Simulation summary

Crystal  Space group  System  Functional  Remark  Result
galena (PbS)  -  Se-on-Pb substitution (Se_Pb), 1 out of 16  r2SCAN meta-GGA  -  lattice constant a 5.982 Å; mean distance from the doped site to its 6 nearest neighbours 3.081 Å; change in volume per atom 0.367 %
Co₃Pt₂Pd₂Ni  P4̄m2, #115  -  r2SCAN meta-GGA  -  lattice constant a 3.824 Å; lattice constant c 7.224 Å
FeIr₃  Pm3̄m, #221  Cd-on-Fe substitution (Cd_Fe), 1 out of 8  DFT (PBEsol)  doubtful  lattice constant a 3.782 Å; mean distance from the doped site to its 12 nearest neighbours 2.756 Å; change in volume per atom 3.124 %
SrMg2Pt  Cmcm  -  r2SCAN meta-GGA  -  lattice constant a 4.340 Å; lattice constant b 11.27 Å; lattice constant c 8.148 Å; density 5.524 g/cm³; mean distance to the nearest neighbour 2.853 Å; shortest distance between two atoms 2.744 Å